MnNb2 (space group I4/mmm) by GGA-PBEsol => lowest optical phonon frequency at Γ (imaginary shown as negative) 174.1 cm-1
SnSiO4 (space group Cmmm), +1% strain applied along the [001] axis by r²SCAN => calculated direct gap Eg,dir 2.939 eV
TiScSi (space group P4/nmm) by PET-OMat-S (machine-learned potential) => arithmetic mean of the Voigt and Reuss shear moduli 49.91 GPa, aggregate Young's modulus Y (VRH) 127.8 GPa, elastic modulus C11 138.9 GPa, elastic modulus C12 88.14 GPa, elastic modulus C13 54.15 GPa, elastic modulus C33 204.6 GPa
WIn6O12 (space group R-3), -1.2% strain applied along the [0001] axis by r²SCAN => mean transverse normal strain 0.406 %
ScBaSiF (space group P4/nmm), +0.75% equibiaxial strain in (100) by HISS (remark: doubtful: the k-points may have missed a band edge, or a crossing of bands) => calculated direct gap Eg,dir 1.663 eV
Zr3HfCN3 (space group I4mm) by MACE-MPA-0 (machine-learned potential) => elastic modulus C44 136.2 GPa, Hill-averaged Poisson ratio 0.244, longitudinal sound speed in the polycrystalline material 7.348 km/s, aggregate shear-wave velocity VS 4.277 km/s, elastic Debye temperature θD 612.9 K
AlGa2YN4 (space group I-4), in the ScGa2AlN4 lattice by GGA-PBEsol => lowest optical phonon frequency at Γ (imaginary shown as negative) 179.7 cm-1, average ε∞ 6.126, polarization-averaged long-wavelength refractive index 2.475, optical anisotropy Δn (ne − no) 0.034
K2RbSc3Te6 (space group Cm) by r²SCAN => average distance between Rb and its 6 nearest neighbours 3.570 Å, average distance between K and its 6 nearest neighbours 3.549 Å
IrTiGe (space group P-6m2), +1.5% [0001] uniaxial strain, lateral dimensions fixed by HSE => lowest optical phonon frequency at Γ (imaginary shown as negative) 110.7 cm-1
CuPtRhNb (space group I-4m2) by r²SCAN => density of electronic states g(E) within roughly 0.2 eV on either side of the Fermi level 0.407 states/eV per atom, average Fermi velocity 5.823 10⁵ m/s, free-carrier plasma energy averaged over all directions 5.199 eV, ħω_p,ab 4.641 eV, ħω_p,c 6.166 eV, ρ0λ averaged over transport directions 11.30 10⁻¹⁶ Ω m²
GeSi7 (space group Cm) by r²SCAN => ⟨d⟩ from the Ge site to its 4 NNs 2.393 Å
Bi2SO6 (space group Ccce) by HSE => calculated band-gap energy 3.70 eV